DFT results

PdPt<sub>7</sub>Ge<sub>2</sub> in Cm by PBEsol -> E<sub>form</sub> -0.23 eV atom⁻¹
MgGa<sub>4</sub> in I4/m by LDA -> volume per atom 17.7 A^3/atom
BeCd<sub>2</sub>ZnSe<sub>4</sub> in R3m by PET-MAD-S 1.6 (machine-learned potential) (remark: without LO-TO splitting) -> highest-frequency Γ mode without LO–TO splitting 533 1/cm
AuZn<sub>2</sub>AlTe<sub>4</sub> in I-42m by r2SCAN (remark: doubtful: two programs disagree under PBEsol) -> direction-averaged optical dielectric constant 8.978, n<sub>∞</sub> (orientational average) 2.996
TiNiPt<sub>5</sub> in P4/mmm by PET-OMat-S (machine-learned potential) -> lowest zone-centre optic mode frequency (negative when imaginary) 68.41 1/cm
Rb<sub>2</sub>K<sub>2</sub>SeS in Pmn2<sub>1</sub>, -1% (010) biaxial strain by PBEsol (remark: without LO-TO splitting) -> highest-frequency Γ mode without LO–TO splitting 189 1/cm
HfZr<sub>2</sub>TiO<sub>8</sub> in Pm by WC -> calculated direct gap E<sub>g</sub>,dir 3.606 eV
kotulskite (palladium monotelluride), +1% biaxial strain parallel to (0001), zero out-of-plane strain by PBEsol (remark: without LO-TO splitting) -> highest-frequency Γ mode without LO–TO splitting 183 1/cm
TaPt in Cmcm, +3% (010) biaxial strain by HSE06 -> lowest zone-centre optic mode frequency (negative when imaginary) 82.42 1/cm
TiMoZn4 in P4/mmm by rev-vdW-DF2 -> electronic DOS in a window of about ±0.2 eV centered on the Fermi energy 0.500 states/eV per atom
Y6BiO12 in R-3, -3% biaxial strain in the (11-20) plane by r2SCAN -> unit-cell edge length c 9.061 Å, density 6.054 g cm⁻³, mean nearest-neighbor separation 2.164 Å, shortest center-to-vertex distance in the O coordination polyhedron 2.061 Å, longest O–X distance (X = first-shell neighbor) 2.356 Å, out-of-plane strain normal to (11-20) 2.849 %
NaLi<sub>2</sub>Zr<sub>3</sub>Rh<sub>3</sub>Sn<sub>3</sub> in Imm2 by HSE06 -> density 7.961 g cm⁻³, mean nearest-neighbor separation 2.772 Å, cell length a 4.574 Å, length of lattice vector b 13.72 Å, unit-cell edge length c 6.482 Å, mean Li–neighbor distance (8 nearest neighbors) 2.787 Å